{"formula": "defect chalcopyrite HgGa2S4", "sg": "I-4", "xc": "DFT-PBEsol", "conduction-band effective mass [m0]": 0.18}
{"formula": "rhombohedral TiV3O6", "sg": "R3, #146", "xc": "PET-OMat-S (machine-learned potential)", "compression modulus [GPa]": 188}
{"formula": "trigonal Te", "sg": "P3121", "case": "+0.8% biaxial strain in the (0001) plane", "xc": "PBE+D3(BJ)", "strain perpendicular to the (0001) plane [%]": -0.611}
{"formula": "hexagonal ordered Ga0.5Al0.5N", "sg": "P-6m2, #187", "xc": "DFT-PBEsol", "mh* (harmonic average over directions) [m0]": 0.450}
{"formula": "hexagonal BaCuP", "sg": "P63/mmc, #194", "case": "at 1 gigapascals", "xc": "DFT (r2SCAN)", "D(E) averaged from about 0.2 eV below to about 0.2 eV above EF [states/eV per atom]": 0.115}
{"formula": "B2NP", "sg": "Pmm2", "case": "at 1.5 GPa", "xc": "GFN1-xTB (tight binding)", "mean atomic volume [Å³/atom]": 11.7}
{"formula": "tetragonal Ba2AuGaO4", "sg": "P4/mmm, #123", "xc": "SevenNet-0 (machine-learned potential)", "compression modulus [GPa]": 82}
{"formula": "rhombohedral Fe2Co", "sg": "R32, #155", "xc": "MEAM (force field)", "mean atomic volume [Å³/atom]": 11.5}
{"formula": "cubic ordered In0.75Ga0.25Sb", "sg": "P-43m, #215", "xc": "DFT (LDA)", "Vickers hardness HV from an empirical formula [GPa]": 3.527, "longitudinal acoustic velocity (polycrystalline average) [km s⁻¹]": 3.700, "transverse wave speed cT in a polycrystalline solid [km s⁻¹]": 2.006, "Debye temperature ΘD from the average sound velocity [K]": 209.4}
{"formula": "orthorhombic CuCoTiO4", "sg": "Imma, #74", "case": "ε_biax = -1.5% in the (001) plane", "xc": "DFT-PBEsol", "cell length a [Å]": 5.713, "cell length b [Å]": 5.827, "c [Å]": 8.197, "calculated density [g/cm3]": 5.705, "mean distance to the closest neighbouring atom [Å]": 1.935, "minimum first-shell coordination distance d_min of Ti [Å]": 1.967}
{"formula": "tetragonal Nb2CN", "sg": "P4/nmm, #129", "xc": "DFT-PBEsol", "D(E) averaged from about 0.2 eV below to about 0.2 eV above EF [states/eV per atom]": 0.429}
{"formula": "orthorhombic ordered Al0.75In0.25N", "sg": "Amm2, #38", "case": "Ima2 configuration", "xc": "DFT (r2SCAN)", "mean atomic volume [Å³/atom]": 11.6}
{"formula": "tetragonal La2TiFeO6", "sg": "P4/mmm, #123", "xc": "hybrid DFT (HSE06)", "remark": "doubtful: the run may have ended in a false, metastable or unconverged electronic or spin state", "net spin moment [μB/atom]": 0.16}
{"formula": "B2 TiPt", "xc": "TPSS", "D(E) averaged from about 0.2 eV below to about 0.2 eV above EF [states/eV per atom]": 1.427, "average Fermi velocity [10⁵ m/s]": 3.899}
{"formula": "rocksalt TaC", "sg": "Fm-3m, #225", "xc": "DFT (LDA)", "formation enthalpy [eV atom⁻¹]": -0.68, "expt.": "formation enthalpy = -146.4 kJ/mol (single crystal, 298 K)"}
{"formula": "rhombohedral CaMg4Sc", "sg": "R3m, #160", "case": "keeping the CaMg4Nd lattice", "xc": "PBE+U", "calculated electronic band gap [eV]": 0.00}
{"formula": "tetragonal LaYSc2O6", "sg": "P4/mmm, #123", "xc": "MACE-MPA-0 (machine-learned potential)", "remark": "without LO-TO splitting", "highest optical phonon frequency at Γ [cm^-1]": 803}
{"formula": "Ti10Ge5Si", "sg": "Amm2", "xc": "DFT-PBEsol", "formation enthalpy [eV atom⁻¹]": -0.78}
{"formula": "AlIn4GaTe3Se3", "case": "atomically thin sheet, biaxial strain ε∥ = -0.75%", "xc": "DFT-PBEsol", "remark": "doubtful", "CBM depth below vacuum [eV]": 3.76}
{"formula": "rhombohedral CuNbO3", "sg": "R-3c, #167", "xc": "MACE-MPA-0 (machine-learned potential)", "compression modulus [GPa]": 193}
{"formula": "tetragonal InGa2Sb3", "sg": "I-4m2, #119", "case": "ε_biax = -1.2% in the (100) plane", "xc": "DFT-PBEsol", "calculated electronic band gap [eV]": 0.00}
{"formula": "tetragonal Mg2Sb", "sg": "I4/mmm, #139", "xc": "DFT (r2SCAN)", "D(E) averaged from about 0.2 eV below to about 0.2 eV above EF [states/eV per atom]": 0.227}
{"formula": "trigonal SnSi2Ge3", "sg": "P3m1, #156", "xc": "revPBE", "mean atomic volume [Å³/atom]": 25.5}
{"formula": "trigonal InGaAlSb3", "sg": "P3m1, #156", "xc": "AM05", "remark": "doubtful", "elastic modulus C44 [GPa]": 23.66, "polycrystalline Poisson's ratio ν (Hill average)": 0.271, "Vickers hardness HV from an empirical formula [GPa]": 3.828, "longitudinal acoustic velocity (polycrystalline average) [km s⁻¹]": 3.977, "transverse wave speed cT in a polycrystalline solid [km s⁻¹]": 2.228, "Debye temperature ΘD from the average sound velocity [K]": 234.4}
{"formula": "cubic MnAuNiIn", "sg": "F-43m, #216", "xc": "MACE-MPA-0 (machine-learned potential)", "mean atomic volume [Å³/atom]": 16.2}
{"formula": "monoclinic ordered LiTa0.5Nb0.5O3", "sg": "C2, #5", "case": "[001] axis strained by +1%, remaining dimensions unchanged", "xc": "DFT-PBEsol", "remark": "doubtful", "mh* (harmonic average over directions) [m0]": 1.496}
{"formula": "trigonal GeSi5", "sg": "P3m1, #156", "xc": "WC", "formation enthalpy [eV atom⁻¹]": 0.00}
{"formula": "orthorhombic ordered Hf0.25Ti0.75N", "sg": "Cmmm, #65", "case": "ε_biax = +1% in the (001) plane", "xc": "AM05", "D(E) averaged from about 0.2 eV below to about 0.2 eV above EF [states/eV per atom]": 0.431}
{"formula": "tetragonal MnFeCo6", "sg": "P4/mmm, #123", "case": "uniaxial [110] strain of -2.4%", "xc": "MACE-MPA-0 (machine-learned potential)", "E(ε) − E(0) [meV atom⁻¹]": 3.607, "axial stress under uniaxial loading (tensile positive) [GPa]": -4.694}
{"formula": "YSc3Al3N7", "sg": "I4mm", "xc": "MACE-MPA-0 (machine-learned potential)", "formation enthalpy [eV atom⁻¹]": -1.47}
{"formula": "rhombohedral Sc6GaN7", "sg": "R-3m, #166", "xc": "DFT-PBE", "formation enthalpy [eV atom⁻¹]": -1.64}
{"formula": "rhombohedral ordered Hg0.5Zn0.5Se", "sg": "R3m, #160", "xc": "AM05", "wavenumber of the lowest-lying optical phonon at the Brillouin zone centre (negative if imaginary) [cm^-1]": 19.99}